First-principles data

Si-terminated MnP-type NiSi(001) with a flat, clean surface, cut with its top layer 0.59 Å above the next (Ni) layer, 103 Å² surface cell / r2SCAN + Boltzmann transport (remark: this method missed its lab check on pure metals; the bare face reconstructs in this cell) / degree of diffuse electron scattering, 1 - p (0 when purely specular) 0.427 / resistivity increase due to surface scattering times film thickness, per surface, for thick films, averaged over the direction of current flow 7.55 μΩ cm nm / Δρ·d per surface, thick-film limit, I ∥ [010] 8.83 μΩ cm nm / Δρ·d per surface, thick-film limit, I ∥ [100] 6.24 μΩ cm nm / degree of diffuse electron scattering 1 - p without relaxation (0 when purely specular) 0.180 / fully diffuse value of one surface's contribution to (ρ − ρ_0)d in a thick film 17.67 μΩ cm nm
Pd/Si-terminated Fe2P-type Pd2Si(0001) with a flat, clean surface, cut with its top layer 1.75 Å above the next (Pd/Si) layer, termination variant 2, primitive surface cell / LAK + Boltzmann transport (remark: the same calculation in r2SCAN missed its lab check on pure metals) / degree of diffuse electron scattering, 1 - p (0 when purely specular) 0.114 / resistivity increase due to surface scattering times film thickness, per surface, for thick films 5.48 μΩ cm nm / degree of diffuse electron scattering 1 - p without relaxation (0 when purely specular) 0.094 / fully diffuse value of one surface's contribution to (ρ − ρ_0)d in a thick film 48.09 μΩ cm nm